Computed values

1. Ni3Si [Fm-3m]: LDA DOS within ~0.2 eV of E_F 0.626 states/eV per atom, average band velocity magnitude at E_F 4.755 10⁵ m/s
2. Co4Ni3Pt [No. 12], (100) plane strained biaxially by -2.25%: r²SCAN DOS within ~0.2 eV of E_F 1.007 states/eV per atom, near-E_F spin polarization -70.35 %, largest atomic spin magnetic moment 1.931 μ_B
3. Cr3HfN2 [No. 99]: r²SCAN (remark: doubtful) DOS within ~0.2 eV of E_F 0.379 states/eV per atom, near-E_F spin polarization -12.38 %, polycrystalline shear modulus in the Voigt-Reuss-Hill approximation 146.3 GPa, E_Hill 323.8 GPa, elastic constant C11 340.1 GPa, elastic constant C12 48.01 GPa
4. Ti2S3Se [P3m1]: rev-vdW-DF2 DOS within ~0.2 eV of E_F 0.542 states/eV per atom
5. CoCuIr4Ru2 [No. 21]: TM DOS within ~0.2 eV of E_F 1.198 states/eV per atom, near-E_F spin polarization -4.17 %, largest atomic spin magnetic moment 1.145 μ_B
6. Al2PdPt3Y2 [No. 156], under uniaxial strain of -1.5% in the [0001] direction: PBEsol DOS within ~0.2 eV of E_F 0.532 states/eV per atom, ΔE vs. the undeformed cell 1.760 meV/atom, stress along the uniaxial loading direction (positive for tension) -2.145 GPa
7. Al4Pt3 [No. 166], with the lattice vectors of Rh3Al4: PBEsol DOS within ~0.2 eV of E_F 0.333 states/eV per atom
8. MoN4Ru2Ti [No. 164], P = 9 GPa: mBEEF DOS within ~0.2 eV of E_F 0.797 states/eV per atom
9. Gd2InLi2 [No. 127]: PBEsol DOS within ~0.2 eV of E_F 0.962 states/eV per atom, near-E_F spin polarization -7.76 %, polycrystalline shear modulus in the Voigt-Reuss-Hill approximation 15.38 GPa, E_Hill 40.49 GPa, elastic constant C11 47.53 GPa, elastic constant C12 36.25 GPa
10. IrRhV2 [No. 65], applied [100]–[001] shear of +3.6%: r2SCAN+SOC DOS within ~0.2 eV of E_F 0.564 states/eV per atom
11. Cu2ScTi [No. 123]: PBEsol DOS within ~0.2 eV of E_F 1.110 states/eV per atom, average band velocity magnitude at E_F 2.374 10⁵ m/s, near-E_F spin polarization 23.09 %, largest atomic spin magnetic moment 0.376 μ_B
12. Ag4Ga3MgSr2 [No. 115]: optB86b-vdW DOS within ~0.2 eV of E_F 0.525 states/eV per atom
13. Ga2PtSiSr [No. 107], P = 10 GPa: HSE06 DOS within ~0.2 eV of E_F 0.297 states/eV per atom
14. Pb2W2N5 [C2/m]: MS-PBEl DOS within ~0.2 eV of E_F 0.357 states/eV per atom
15. Co3Ni [No. 123]: r²SCAN DOS within ~0.2 eV of E_F 0.892 states/eV per atom, near-E_F spin polarization -68.15 %, largest atomic spin magnetic moment 1.991 μ_B
16. La4Au3Li [Pmm2]: HSE06 DOS within ~0.2 eV of E_F 0.653 states/eV per atom
17. rhombohedral Bi, (10-10) plane strained biaxially by +2%: TASK DOS within ~0.2 eV of E_F 0.048 states/eV per atom
18. BiScTa [No. 139]: MS2 DOS within ~0.2 eV of E_F 0.653 states/eV per atom
19. Al2Fe3Sn [No. 164]: LDA DOS within ~0.2 eV of E_F 1.020 states/eV per atom, near-E_F spin polarization -43.91 %, polycrystalline shear modulus in the Voigt-Reuss-Hill approximation 108.9 GPa, E_Hill 276.7 GPa, elastic constant C11 360.8 GPa, elastic constant C12 129.9 GPa
20. Ag3GaSr4 [No. 25], with the lattice vectors of Sr4Zn3Ga: r2SCAN+SOC DOS within ~0.2 eV of E_F 0.729 states/eV per atom
21. AgPd2Zr [No. 194]: LDA DOS within ~0.2 eV of E_F 0.477 states/eV per atom
22. Cl5CuFr2 [No. 123]: PBEsol DOS within ~0.2 eV of E_F 0.510 states/eV per atom, near-E_F spin polarization 42.99 %
23. AgIr2Zn5 [No. 139], under uniaxial strain of +1% in the [100] direction, other dimensions fixed: r²SCAN DOS within ~0.2 eV of E_F 0.390 states/eV per atom, ΔE vs. the undeformed cell 1.171 meV/atom, stress along the uniaxial loading direction (positive for tension) 2.578 GPa
24. AuCd-type MoPt, under uniaxial strain of +1% in the [100] direction: HSE06 DOS within ~0.2 eV of E_F 0.410 states/eV per atom, average band velocity magnitude at E_F 5.689 10⁵ m/s, ΔE vs. the undeformed cell 2.607 meV/atom, stress along the uniaxial loading direction (positive for tension) 5.391 GPa
25. Ag5Ca4Sr [No. 123], (001) plane strained biaxially by +0.5%: r2SCAN+SOC DOS within ~0.2 eV of E_F 0.679 states/eV per atom
26. Hf3PtSb2Zr3 [No. 189], (0001) plane strained biaxially by -1%: PBEsol DOS within ~0.2 eV of E_F 0.661 states/eV per atom, ΔE vs. the undeformed cell 3.398 meV/atom, ⟨σ_∥⟩ (tension positive) -2.416 GPa
27. Cu4IrTi [No. 216], (001) plane strained biaxially by +2.4%: PBEsol DOS within ~0.2 eV of E_F 0.801 states/eV per atom, ΔE vs. the undeformed cell 14.19 meV/atom, ⟨σ_∥⟩ (tension positive) 7.386 GPa
28. γ-CuTi [No. 129], applied [110]–[001] shear of +2.25%: HSE12s DOS within ~0.2 eV of E_F 0.463 states/eV per atom, average band velocity magnitude at E_F 4.380 10⁵ m/s, ΔE vs. the undeformed cell 1.851 meV/atom, shear stress 1.767 GPa
29. CrNi6Sn [P4/mmm]: r²SCAN DOS within ~0.2 eV of E_F 0.932 states/eV per atom, near-E_F spin polarization 40.29 %, largest atomic spin magnetic moment 2.256 μ_B
30. BaPdSiGe2 [I4mm], +0.75% biaxial strain in the (001) plane: WC DOS within ~0.2 eV of E_F 0.387 states/eV per atom
31. ZrPd5Ag2 [I4/mmm]: PBEsol DOS within ~0.2 eV of E_F 0.329 states/eV per atom
32. O6Pt3Tc [No. 65], biaxially strained by +3% in the (010) plane, cell otherwise fixed: HSE06 DOS within ~0.2 eV of E_F 0.163 states/eV per atom, ΔE vs. the undeformed cell 34.62 meV/atom, ⟨σ_∥⟩ (tension positive) 15.55 GPa